Calculated properties

| Compound | Space group | Theory | Average volume per atom [A^3/atom] |
|---|---|---|---|
| LaNi2PtB | Imma, #74 | DFT-r2SCAN | 16 |